Calculated properties

He (P63/mmc), at 1.5 GPa by r2SCAN+D3(BJ) -> bulk modulus 7 GPa
Cr6SnP (Pm-3) by SevenNet-l3i5 (machine-learned potential) -> bulk modulus 268 GPa
Pt4SiGe3 (Pm) by MACE-MPA-0 (machine-learned potential) -> bulk modulus 155 GPa
SrRuFeP2 (I-4m2) by PET-OMat-S (machine-learned potential) -> bulk modulus 80 GPa